DFT results

TlAsI4 (space group C2/c)
functional: r²SCAN+rVV10
Tl-site V_zz: -10.7 ×10²¹ V/m²
EFG asymmetry parameter η at the Tl site: 0.27
As-site V_zz: 2.68 ×10²¹ V/m²
EFG asymmetry parameter η at the As site: 0.31
unsigned quadrupole coupling constant (QCC) of As: 20.1 MHz
highest zero-field quadrupole resonance frequency of the As nuclei: 10.2 MHz

monoclinic Na3USn2S6 (space group C2/m, #12)
functional: DFT-r2SCAN
hole eff. mass (a direction): 0.63 m_e
b-axis hole effective mass: 0.64 m_e
effective mass of holes along c*: 33 m_e

tetragonal Cu2SiTe4 (space group I-42m, #121)
functional: r²SCAN+rVV10
nearest-neighbour bond length d(Cu–Te): 2.52 Å
nearest-neighbour bond length d(Si–Te): 2.54 Å

monoclinic CaRuF5 (space group P2_1/c, #14)
functional: DFT-r2SCAN
magnetic moment per atom: 0.00 μ_B/atom